Computed values

O9 Si2 Sr3 Zr1 [P-3m1] by DFT-r2SCAN => net spin moment 0.00 μB per atom
Mn4ScN5 [Immm] by DFT-PBEsol => net spin moment 0.00 μB per atom
Cs2In2SiP4 [Ibam] by r2SCAN+rVV10 => net spin moment 0.00 μB per atom
Al3 In1 P4 [P-43m] by DFT-HSE06 => net spin moment 0.00 μB per atom